Simulation summary

At the r2SCAN level, yttrium indium nitride (Y₃InN) [Pm-3m] shows an average volume per atom of 22.3 Å^3/atom.